Q: What does r2SCAN+D3(BJ)-ATM give for a (10-10)-oriented surface of hexagonal InScZr (P63/mmc) (17.3 Å thick film) (remark: doubtful: the cells may differ in a second way, such as a distortion that only some of them made, so their differences needn't come from the stated change)?
A: The DOS within ~0.2 eV of EF is 1.027 states/eV per atom.

Task: estimate the PBEsol result for Pt substituting for Ir in Mg6IrZn (I4/mmm) (20% Pt).
Answer: DOS within ~0.4 eV of EF 0.319 states/eV per atom

Q: What does MACE-MPA-0+D3(BJ) (machine-learned potential) give for Y2STe2 (R3m)?
A: The volume is 30.1 Å³/atom.

Q: What does HSE06 give for orthorhombic C3Si2W (Imm2) (remark: doubtful: it includes the strain energy of another functional's geometry)?
A: The enthalpy of formation is 0.31 eV per atom.